wurtzite gallium nitride (P6₃mc), Mn–Cd defect pair (Mn(Ga)–Cd(Ga)), charge -1, spin 2, about Cs symmetry, nucleus: Mn with 4 N at 1.87 to 2.01 Å, part of the defect and with the most spin
functional: r2SCAN on HSE06 geometries
remark: transition-metal guests' couplings missed their lab check; the orbital term is left out, and may be large
isotropic ⁵⁵Mn hyperfine coupling a: -72.1 MHz
axial ⁵⁵Mn hyperfine coupling b (A∥ = a + 2b): -18.6 MHz